Calculated properties

According to DFT-r2SCAN, F6 Ga1 Nb1 in R$\bar{3}$ has a bulk modulus of 9 GPa. At the r2SCAN+rVV10 level, Ti$_{3}$O(0001) on top of lanthanum phosphide (100) shows a shortest distance across of 2.46 Å and an interface dipole of 1.37 eV. According to r2SCAN+rVV10, the tungsten diselenide/platinum diselenide vdW heterojunction has a binding energy of 16.1 meV/Å², a spacing of 3.54 Å and an interface dipole of -0.104 eV. According to r2SCAN+rVV10 with HSE06 band edges, germanium difluoride (100) with a potassium(100) overlayer (remark: this method failed a lab check: a barrier's change between two metals on one substrate) has an electron barrier of 1.08 eV and a hole barrier of 4.06 eV. At the r2SCAN+rVV10 with HSE06 band edges level, a film of zinc telluride (110) on copper tantalum sulfide (110) shows a valence offset (film less substrate) of 0.657 eV and a conduction offset (film less substrate) of -0.156 eV. According to r2SCAN+rVV10, W(110) on VN(110) (rock salt structure) has a work of separation of 4.43 J/m², a work of adhesion (at most twice the metal's surface energy) of 4.43 J/m², a contact angle of 82.4 degrees and a spacing of 1.62 Å. At the r2SCAN+rVV10 with HSE06 band edges level, F-43m ZnS(110) on R-3m RbLaO2(10-14) shows a valence offset (film less substrate) of -0.122 eV and a conduction offset (film less substrate) of -1.46 eV. At the DFT-r2SCAN level, the hafnium carbide–gallium antimonide (110) interface shows an interface energy of 0.641 J/m². According to r2SCAN+rVV10, AlInN$_{2}$(100) [wurtzite (11-20)] on top of germanium nitride (10$\bar{1}$0) has a work of separation of 2.72 J/m², a shortest distance across of 1.75 Å and an interface dipole of -0.296 eV. At the a dielectric-dependent hybrid + spin-orbit coupling level, the junction between β-AlGaO$_{3}$ and β-(Al$_{x}$Ga$_{1-x}$)$_{2}$O$_{3}$ (x = 0.75), pseudomorphic on β-Al$_{1.5}$Ga$_{0.5}$O$_{3}$(001) shows an electron barrier from the first layer into the second of 0.403 eV, a calculated first layer's gap of 6.47 eV and a calculated second layer's gap of 7.04 eV. According to r2SCAN+rVV10 with HSE06 band edges, a film of beryllium telluride (110) on strontium titanate (110), coincidence cell 2 has a valence offset (film less substrate) of 3.04 eV and a conduction offset (film less substrate) of 2.09 eV. At the r2SCAN+rVV10 with HSE06 band edges level, P-3m1 SrMg2Sb2(10-11) on R-3m CuAlO2(11-20), fit 2 shows a valence offset (film less substrate) of 1.54 eV and a conduction offset (film less substrate) of -0.664 eV. At the r2SCAN+rVV10 with HSE06 band edges level, the magnesium chloride/tungsten disulfide vdW heterojunction (remark: this method failed a lab check: barrier for holes) shows a hole barrier from the lower sheet into the upper of 3.35 eV. According to r2SCAN+rVV10 with HSE06 band edges, Pm-3m Sr3BiN(110) on I-42d CuGaS2(110) has a valence offset (film less substrate) of 1.02 eV and a conduction offset (film less substrate) of -0.443 eV. At the r2SCAN+rVV10 level, Y4C5 in Pbam shows a net moment of 0.0 μB per atom. According to r2SCAN+rVV10 with HSE06 band edges, Cu$_{2}$HgSiSe$_{4}$(110) with a zirconium(10$\bar{1}$0) overlayer (remark: this method failed a lab check: a barrier's change between two metals on one substrate) has an electron barrier of -0.169 eV and a hole barrier of 1.21 eV.